DFT results

| formula | symmetry | case | method | result |
|---|---|---|---|---|
| ZrC (zirconium monocarbide) | Fm-3m | at the lattice parameters of TiC | GGA-PBE | mean distance to the nearest neighbour 2.167 Å; mean distance from the Zr site to its 6 nearest neighbours 2.167 Å |
| V₂B₃ | Cmcm | under +3% shear between [001] and [010] | GGA-PBE | mean distance to the nearest neighbour 1.936 Å; shortest distance from V to its first shell of neighbours 2.211 Å; longest distance from V to its first shell of neighbours 2.361 Å |
| MnRu | Amm2 | on the lattice of MnNi | GGA-PBEsol | mean distance to the nearest neighbour 2.464 Å; mean distance from the Ru site to its 12 nearest neighbours 2.474 Å |
| HfZrI₄Cl₄ | P2 | at the lattice parameters of HfZrBr₄Cl₄ | PBE+D3(BJ) | mean distance to the nearest neighbour 2.548 Å; mean distance from the I site to its first shell of neighbours 2.818 Å |
| ordered Ta₀.₅Nb₀.₅O₂ | P-42₁m | under +1.5% shear between [001] and [100] | GGA-PBE | mean distance to the nearest neighbour 2.027 Å; shortest distance from Ta to its first shell of neighbours 2.025 Å; longest distance from Ta to its first shell of neighbours 2.073 Å |
| TiAs₂S₆ | Fdd2 | at the lattice parameters of TiP₂S₆ | GGA-PBE | mean distance to the nearest neighbour 2.200 Å; mean distance from the As site to its 4 nearest neighbours 2.244 Å |
| LuYSc2O6 | R32 | on the lattice of LaYSc2O6 | r²SCAN | mean distance to the nearest neighbour 2.130 Å; mean distance from the Lu site to its 3 nearest neighbours 2.164 Å |
| B₄N₃As | Pmm2 | at the lattice parameters of B₄N₃P | GGA-PBEsol | mean distance to the nearest neighbour 1.621 Å; mean distance from the As site to its 4 nearest neighbours 1.909 Å |
| NiO2 | Cmcm | on the lattice of CuO2 | PBE+D3(BJ) | mean distance to the nearest neighbour 1.852 Å; mean distance from the Ni site to its 4 nearest neighbours 1.863 Å |
| Y2Sc2GaN5 | R3m | on the lattice of Y2Sc2InN5 | GGA-PBE | mean distance to the nearest neighbour 2.337 Å; mean distance from the Ga site to its 6 nearest neighbours 2.285 Å |
| RbScCuN₂ | P-4m2 | under +1.8% shear between [100] and [001] | GGA-PBE | mean distance to the nearest neighbour 2.295 Å; shortest distance from Sc to its first shell of neighbours 2.105 Å; longest distance from Sc to its first shell of neighbours 2.105 Å |
| ordered PtGe₀.₂₅Si₀.₇₅ | Pm | at the lattice parameters of Ni₄GeSi₃ | GGA-PBEsol | mean distance to the nearest neighbour 2.323 Å; mean distance from the Pt site to its 10 nearest neighbours 2.487 Å |
| SrAuBi | P6₃/mmc | +1% (10-10) biaxial strain, out-of-plane dimension fixed | GGA-PBE | mean distance to the nearest neighbour 3.093 Å; shortest distance from Bi to its first shell of neighbours 2.839 Å; longest distance from Bi to its first shell of neighbours 2.843 Å |
| ordered Ga₀.₅Al₀.₅N | Pmc2₁ | at the lattice parameters of InAlN₂ | GGA-PBEsol | mean distance to the nearest neighbour 2.005 Å; mean distance from the Ga site to its 4 nearest neighbours 2.055 Å |
| ordered Ge₀.₁Si₀.₉ | R3m | at the lattice parameters of SnSi₉ | GGA-PBE | mean distance to the nearest neighbour 2.413 Å; mean distance from the Ge site to its 4 nearest neighbours 2.443 Å |
| HfSeTe | - | sheet, on the lattice of WSeTe | GGA-PBEsol | mean distance to the nearest neighbour 2.689 Å; height between the outermost atoms 3.837 Å; mean distance from the Hf site to its 6 nearest neighbours 2.742 Å |